Computed values

the reaction SiH3Cl* → SiH3* + Cl* on Ru/Si-terminated CsCl-type RuSi(110) precovered with 13.4 O per nm² (0.97 nm² cell) was studied in rev-vdW-DF2 (remark: this method missed its lab check on clean surfaces' barriers; the layer has a lower arrangement that the search missed; the barrier may be too high, as the path starts above the reactants' lowest state; the surface itself rearranges; counts from the reactant's rearranged layer; the top may be too high, as its layer is in a higher form than the reactant's; may include a further rebuilding of the surface; it binds differently on the clean surface), where its energy of the transition state less that on the clean surface, both relative to the gas equals 3.11 eV.
Within r2SCAN+rVV10//rev-vdW-DF2, the surface reaction AlCl3* → AlCl2* + Cl* over NiAl(110) (Al/Ni termination) at a Me-amd coverage of 3.0 per nm² (1.64 nm² cell, Me-amd: N,N'-dimethylacetamidinate) (remark: the same calculation in rev-vdW-DF2 missed its lab check on clean surfaces' barriers; the clean surface's cell may differ in width) is found to have an energy of the transition state less that on the clean surface, both relative to the gas of 0.30 eV.
Within optB88-vdW//rev-vdW-DF2, the reaction Rh(C2H4)2(acac)* → Rh(CH3C(O)CHC(CH2)O)(C2H4)2* + H* on Rh(211) precovered with 7.3 CO per nm² (1.78 nm² cell, acac: acetylacetonate) (remark: the same calculation in rev-vdW-DF2 missed its lab check on clean surfaces' barriers; it binds differently on the clean surface) is found to have an energy of the transition state less that on the clean surface, both relative to the gas of 1.31 eV.
Within RPBE//rev-vdW-DF2, the SiH3CH3* → SiH2CH3* + H* step on Si-terminated Mo3Si(110) at a CH3 precoverage of 7.4 nm⁻² (in-plane cell area 1.35 nm²) (remark: the layer has a lower arrangement that the search missed; the layer rearranges into a higher form than its reference, and a lower one may exist) is found to have an energy of the transition state less that on the clean surface, both relative to the gas of 1.75 eV.
the bond-breaking step MoBr4* → MoBr3* + bromine adatom on molybdenum (110) with a preadsorbed C2H5 density of 3.6 nm⁻² (in-plane cell area 1.12 nm²) was studied in RPBE//rev-vdW-DF2 (remark: the saddle has no imaginary mode on a rigid slab; the clean surface's value is doubtful; an earlier saddle may be higher; further bonds break past the saddle), where its energy of the transition state less that on the clean surface, both relative to the gas equals 2.16 eV.
the reaction Ru(cymene)(chd)* → Ru(cyclo[C(C(CH3)2)CHCHC(CH3)CHCH])(chd)* + H* on Ru(0001) precovered with 7.5 O per nm² (1.59 nm² cell, chd: 1,3-cyclohexadiene, cymene: p-cymene) was studied in r2SCAN+rVV10//rev-vdW-DF2 (remark: the same calculation in rev-vdW-DF2 missed its lab check on clean surfaces' barriers; it binds differently on the clean surface), where its energy of the transition state less that on the clean surface, both relative to the gas equals 1.33 eV.
the reaction SiH2Cl2* → SiH2Cl* + Cl* on Si-terminated IrSi(011) (axes b < a < c) precovered with 8.9 Cl per nm² (1.57 nm² cell) was studied in optB88-vdW//rev-vdW-DF2 (remark: the same calculation in rev-vdW-DF2 missed its lab check on clean surfaces' barriers; the layer rearranges into a higher form than its reference, and a lower one may exist; the clean surface's value is doubtful), where its energy of the transition state less that on the clean surface, both relative to the gas equals 1.03 eV.
the reaction SiH3CH3* → CH3* + SiH3* on Si-terminated C54-TiSi2(111) precovered with 1.7 C6H6 per nm² (1.82 nm² cell) was studied in rev-vdW-DF2 (remark: this method missed its lab check on clean surfaces' barriers; it binds differently on the clean surface; the clean surface's cell may differ in width), where its energy of the transition state less that on the clean surface, both relative to the gas equals -0.04 eV.
surface reaction SiH3N(CH3)2* → N(CH3)2* + SiH3* over Si-terminated tetragonal WSi2(112) pre-covered by 4.8 adsorbed CH3 per square nanometre (in-plane cell area 1.24 nm²) was studied in rev-vdW-DF2 (remark: this method missed its lab check on clean surfaces' barriers; the layer rearranges into a higher form than its reference, and a lower one may exist; it binds differently on the clean surface), where its energy of the transition state less that on the clean surface, both relative to the gas equals 1.44 eV.
the reaction Ir(MeCp)(cod)* → Ir(cyclo[CCH2CH2CHCHCH2CH2CH])(MeCp)* + H* on Ir(111) precovered with 7.4 O per nm² (1.61 nm² cell, cod: 1,5-cyclooctadiene) was studied in r2SCAN+rVV10//rev-vdW-DF2 (remark: the same calculation in rev-vdW-DF2 missed its lab check on clean surfaces' barriers; it binds differently on the clean surface; the clean surface's value is doubtful), where its energy of the transition state less that on the clean surface, both relative to the gas equals 1.11 eV.
Within r2SCAN+rVV10//rev-vdW-DF2, the reaction Co(acac)3* → Co(CH3C(O)CHC(CH2)O)(acac)2* + H* on Co/Si-terminated CoSi(100) precovered with 5.1 Cl per nm² (1.56 nm² cell, acac: acetylacetonate) (remark: the same calculation in rev-vdW-DF2 missed its lab check on clean surfaces' barriers; the energy of spin polarization is rev-vdW-DF2's; the slab's lower magnetic state isn't used; it binds differently on the clean surface) is found to have an energy of the transition state less that on the clean surface, both relative to the gas of 2.61 eV.
Within RPBE//rev-vdW-DF2, the reaction Ni(EtCp)2* → Ni(cyclo[C(CHCH3)CHCHCHCH])(EtCp)* + H* on Ni/Si-terminated NiSi(111) precovered with 2.6 N(CH3)2 per nm² (in-plane cell area 1.54 nm²) is found to have an energy of the transition state less that on the clean surface, both relative to the gas of 1.50 eV.